Computed values

* InAuNiSn (P3m1, #156): GGA-PBE average DOS within approximately ±0.2 eV of the Fermi level 0.537 states/eV per atom, mean magnitude of the group velocity on the Fermi surface 7.268 10⁵ m/s
* CoCu2Ti (P4mm, #99), (110) facet, film 8.6 angstroms in thickness: r²SCAN average DOS within approximately ±0.2 eV of the Fermi level 0.468 states/eV per atom
* ordered Ta0.25Nb0.75N (P-6m2, #187), (11-20) facet, film 4.4 angstroms in thickness: GGA-PBEsol average DOS within approximately ±0.2 eV of the Fermi level 0.715 states/eV per atom
* ordered Ta0.5Nb0.5Ru (P4/mmm, #123), (110) facet, film 8.7 angstroms in thickness: GGA-PBE average DOS within approximately ±0.2 eV of the Fermi level 1.015 states/eV per atom
* MnP-type NiSi (Pnma), (001) surface, 11.1 Å film: GGA-PBEsol average DOS within approximately ±0.2 eV of the Fermi level 0.382 states/eV per atom
* Zr2Ti2NbN5 (C2/m, #12), (100) facet, film 18.2 angstroms in thickness: PW91 average DOS within approximately ±0.2 eV of the Fermi level 0.411 states/eV per atom
* FeNiB2 (Pmn2_1, #31), (010) facet, film 5.1 angstroms in thickness: LDA (remark: doubtful) average DOS within approximately ±0.2 eV of the Fermi level 0.794 states/eV per atom
* HfZr2CN2 (Immm, #71), (010) facet, film 9.2 angstroms in thickness: r²SCAN average DOS within approximately ±0.2 eV of the Fermi level 0.229 states/eV per atom